the gas-phase reaction Cr(CO)5(PH3) → Cr(CO)4(PH3) + CO by a collision-limit estimate on PBE0-D3(BJ) (remark: not checked against measurements) → log10 of an upper bound on the high-pressure rate constant in s⁻¹ at 200 °C -2.2, log10 of an upper bound on the high-pressure rate constant in s⁻¹ at 300 °C 1.4, log10 of an upper bound on the high-pressure rate constant in s⁻¹ at 400 °C 4.0
the gas-phase reaction Al(SiCl3)Cl2 → AlCl2 + SiCl3 by a collision-limit estimate on r²SCAN-D4//PBE0-D3(BJ) (remark: not checked against measurements) → log10 of an upper bound on the high-pressure rate constant in s⁻¹ at 200 °C -10.2, log10 of an upper bound on the high-pressure rate constant in s⁻¹ at 300 °C -5.1, log10 of an upper bound on the high-pressure rate constant in s⁻¹ at 400 °C -1.5
gas-phase reaction Mo(CO)5(NCMe) → Mo(CO)4(NCMe) + CO, NCMe: acetonitrile by a collision-limit estimate on r²SCAN-D4//PBE0-D3(BJ) (remark: not checked against measurements) → log10 of an upper bound on the high-pressure rate constant in s⁻¹ at 200 °C 0.6, log10 of an upper bound on the high-pressure rate constant in s⁻¹ at 300 °C 3.7, log10 of an upper bound on the high-pressure rate constant in s⁻¹ at 400 °C 5.9
gas-phase reaction HfEt(OMe)3 → Hf(OMe)3 + Et by a collision-limit estimate on r²SCAN-D4//PBE0-D3(BJ) (remark: not checked against measurements) → log10 of an upper bound on the high-pressure rate constant in s⁻¹ at 200 °C -9.9, log10 of an upper bound on the high-pressure rate constant in s⁻¹ at 300 °C -4.7, log10 of an upper bound on the high-pressure rate constant in s⁻¹ at 400 °C -1.0
the gas-phase reaction Rh(Me-amd)(C2H4)2 → Rh(Me-amd)(C2H4) + C2H4, Me-amd: N,N'-dimethylacetamidinato by a collision-limit estimate on CCSD(T)//PBE0-D3(BJ) (remark: not checked against measurements) → log10 of an upper bound on the high-pressure rate constant in s⁻¹ at 200 °C 0.4
gas-phase reaction InMe2(NiPr2) → InMe2 + NiPr2 by a collision-limit estimate on r²SCAN-D4//PBE0-D3(BJ) (remark: not checked against measurements) → log10 of an upper bound on the high-pressure rate constant in s⁻¹ at 300 °C -0.7, log10 of an upper bound on the high-pressure rate constant in s⁻¹ at 400 °C 2.5
the gas-phase reaction Al(Me-amd)3 → Al(Me-amd)2 + Me-amd, Me-amd: N,N'-dimethylacetamidinato by a collision-limit estimate on r²SCAN-D4//PBE0-D3(BJ) (remark: not checked against measurements) → log10 of an upper bound on the high-pressure rate constant in s⁻¹ at 200 °C -26.4, log10 of an upper bound on the high-pressure rate constant in s⁻¹ at 300 °C -18.1, log10 of an upper bound on the high-pressure rate constant in s⁻¹ at 400 °C -12.2
gas-phase reaction V(NtBu)(OMe)3 → V(NtBu)(OMe)2 + OMe by a collision-limit estimate on ωB97M-V//PBE0-D3(BJ) (remark: not checked against measurements; unsure, as CCSD(T) disagrees) → log10 of an upper bound on the high-pressure rate constant in s⁻¹ at 200 °C -16.0, log10 of an upper bound on the high-pressure rate constant in s⁻¹ at 300 °C -9.7, log10 of an upper bound on the high-pressure rate constant in s⁻¹ at 400 °C -5.3
the gas-phase reaction MgCp(OtBu) → MgCp + OtBu by a collision-limit estimate on ωB97M(2)//PBE0-D3(BJ) (remark: not checked against measurements) → log10 of an upper bound on the high-pressure rate constant in s⁻¹ at 200 °C -25.6, log10 of an upper bound on the high-pressure rate constant in s⁻¹ at 300 °C -17.9, log10 of an upper bound on the high-pressure rate constant in s⁻¹ at 400 °C -12.5
the gas-phase reaction Mo(CO)5(CNMe) → Mo(CO)5 + CNMe, CNMe: methyl isocyanide by a collision-limit estimate on CCSD(T)//PBE0-D3(BJ) (remark: not checked against measurements) → log10 of an upper bound on the high-pressure rate constant in s⁻¹ at 200 °C -2.3, log10 of an upper bound on the high-pressure rate constant in s⁻¹ at 300 °C 1.3, log10 of an upper bound on the high-pressure rate constant in s⁻¹ at 400 °C 3.7
the gas-phase reaction Hf(OMe)3(OEt) → Hf(OMe)3 + OEt by a collision-limit estimate on ωB97M(2)//PBE0-D3(BJ) (remark: not checked against measurements) → log10 of an upper bound on the high-pressure rate constant in s⁻¹ at 200 °C -33.8, log10 of an upper bound on the high-pressure rate constant in s⁻¹ at 300 °C -24.3, log10 of an upper bound on the high-pressure rate constant in s⁻¹ at 400 °C -17.6
the gas-phase reaction RhH(PF3)4 → RhH(PF3)3 + PF3 by a collision-limit estimate on PBE0-D3(BJ) (remark: not checked against measurements) → log10 of an upper bound on the high-pressure rate constant in s⁻¹ at 200 °C 5.1, log10 of an upper bound on the high-pressure rate constant in s⁻¹ at 300 °C 7.7, log10 of an upper bound on the high-pressure rate constant in s⁻¹ at 400 °C 9.5
the gas-phase reaction [Ca(OMe)2]2 → 2 Ca(OMe)2 by a collision-limit estimate on r²SCAN-D4//PBE0-D3(BJ) (remark: not checked against measurements) → log10 of an upper bound on the high-pressure rate constant in s⁻¹ at 200 °C -6.7, log10 of an upper bound on the high-pressure rate constant in s⁻¹ at 300 °C -2.2, log10 of an upper bound on the high-pressure rate constant in s⁻¹ at 400 °C 0.9
gas-phase reaction AlMe2(GeH3) → AlMe2 + GeH3 by a collision-limit estimate on ωB97M-V//PBE0-D3(BJ) (remark: not checked against measurements) → log10 of an upper bound on the high-pressure rate constant in s⁻¹ at 200 °C -14.9, log10 of an upper bound on the high-pressure rate constant in s⁻¹ at 300 °C -9.3, log10 of an upper bound on the high-pressure rate constant in s⁻¹ at 400 °C -5.4
gas-phase reaction Zr(NMe2)3(Me-amd) → Zr(NMe2)3 + Me-amd, Me-amd: N,N'-dimethylacetamidinato by a collision-limit estimate on CCSD(T)//PBE0-D3(BJ) (remark: not checked against measurements; the program warned about an electronic state) → log10 of an upper bound on the high-pressure rate constant in s⁻¹ at 200 °C -29.9, log10 of an upper bound on the high-pressure rate constant in s⁻¹ at 300 °C -21.2, log10 of an upper bound on the high-pressure rate constant in s⁻¹ at 400 °C -15.1
gas-phase reaction MoCl4(NCMe)2 → MoCl4(NCMe) + MeCN, NCMe: acetonitrile by a collision-limit estimate on PBE0-D3(BJ) (remark: not checked against measurements) → log10 of an upper bound on the high-pressure rate constant in s⁻¹ at 200 °C 12.3
gas-phase reaction AlMeCl2(thf) → AlMeCl2 + THF, thf: tetrahydrofuran by a collision-limit estimate on ωB97M(2)//PBE0-D3(BJ) (remark: not checked against measurements) → log10 of an upper bound on the high-pressure rate constant in s⁻¹ at 200 °C 4.7, log10 of an upper bound on the high-pressure rate constant in s⁻¹ at 300 °C 7.2, log10 of an upper bound on the high-pressure rate constant in s⁻¹ at 400 °C 8.9
the gas-phase reaction Ge(OAc)2 → Ge(OAc) + OAc by a collision-limit estimate on PBE0-D3(BJ) (remark: not checked against measurements) → log10 of an upper bound on the high-pressure rate constant in s⁻¹ at 200 °C -23.3, log10 of an upper bound on the high-pressure rate constant in s⁻¹ at 300 °C -15.9, log10 of an upper bound on the high-pressure rate constant in s⁻¹ at 400 °C -10.7
gas-phase reaction [Li(OtBu)]2 → 2 Li(OtBu) by a collision-limit estimate on PBE0-D3(BJ) (remark: not checked against measurements) → log10 of an upper bound on the high-pressure rate constant in s⁻¹ at 200 °C -9.2, log10 of an upper bound on the high-pressure rate constant in s⁻¹ at 300 °C -4.4, log10 of an upper bound on the high-pressure rate constant in s⁻¹ at 400 °C -1.0
gas-phase reaction VCl3(NMe2) → VCl3 + NMe2 by a collision-limit estimate on r²SCAN-D4//PBE0-D3(BJ) (remark: not checked against measurements) → log10 of an upper bound on the high-pressure rate constant in s⁻¹ at 400 °C -2.5
gas-phase reaction GaCl2(Me-amd) → GaCl2 + Me-amd, Me-amd: N,N'-dimethylacetamidinato by a collision-limit estimate on CCSD(T)//PBE0-D3(BJ) (remark: not checked against measurements; the program warned about an electronic state) → log10 of an upper bound on the high-pressure rate constant in s⁻¹ at 200 °C -25.8, log10 of an upper bound on the high-pressure rate constant in s⁻¹ at 300 °C -17.8, log10 of an upper bound on the high-pressure rate constant in s⁻¹ at 400 °C -12.1
gas-phase reaction Ba(OMe)2 → Ba(OMe) + OMe by a collision-limit estimate on ωB97M(2)//PBE0-D3(BJ) (remark: not checked against measurements) → log10 of an upper bound on the high-pressure rate constant in s⁻¹ at 200 °C -24.9, log10 of an upper bound on the high-pressure rate constant in s⁻¹ at 300 °C -17.6, log10 of an upper bound on the high-pressure rate constant in s⁻¹ at 400 °C -12.5
gas-phase reaction Ca(C5Me5)2 → Ca(C5Me5) + C5Me5 by a collision-limit estimate on ωB97M-V//PBE0-D3(BJ) (remark: not checked against measurements) → log10 of an upper bound on the high-pressure rate constant in s⁻¹ at 200 °C -20.4, log10 of an upper bound on the high-pressure rate constant in s⁻¹ at 300 °C -13.5, log10 of an upper bound on the high-pressure rate constant in s⁻¹ at 400 °C -8.6
gas-phase reaction Fe(CO)4(thf) → Fe(CO)3(thf) + CO, thf: tetrahydrofuran by a collision-limit estimate on ωB97M-V//PBE0-D3(BJ) (remark: not checked against measurements; unsure, as CCSD(T) disagrees; a ground state's spin is unsure) → log10 of an upper bound on the high-pressure rate constant in s⁻¹ at 200 °C 10.1, log10 of an upper bound on the high-pressure rate constant in s⁻¹ at 300 °C 11.8, log10 of an upper bound on the high-pressure rate constant in s⁻¹ at 400 °C 13.0
gas-phase reaction LaCp2(SMe) → LaCp2 + SMe by a collision-limit estimate on ωB97M(2)//PBE0-D3(BJ) (remark: not checked against measurements) → log10 of an upper bound on the high-pressure rate constant in s⁻¹ at 200 °C -21.3, log10 of an upper bound on the high-pressure rate constant in s⁻¹ at 300 °C -14.3, log10 of an upper bound on the high-pressure rate constant in s⁻¹ at 400 °C -9.3
the gas-phase reaction Ti(NEt2)(OMe)3 → Ti(OMe)3 + NEt2 by a collision-limit estimate on ωB97M(2)//PBE0-D3(BJ) (remark: not checked against measurements) → log10 of an upper bound on the high-pressure rate constant in s⁻¹ at 200 °C -12.3, log10 of an upper bound on the high-pressure rate constant in s⁻¹ at 300 °C -6.6, log10 of an upper bound on the high-pressure rate constant in s⁻¹ at 400 °C -2.6
gas-phase reaction Ru(CO)4(PH3) → Ru(CO)4 + PH3 by a collision-limit estimate on PBE0-D3(BJ) (remark: not checked against measurements) → log10 of an upper bound on the high-pressure rate constant in s⁻¹ at 200 °C 3.9, log10 of an upper bound on the high-pressure rate constant in s⁻¹ at 300 °C 6.3, log10 of an upper bound on the high-pressure rate constant in s⁻¹ at 400 °C 8.1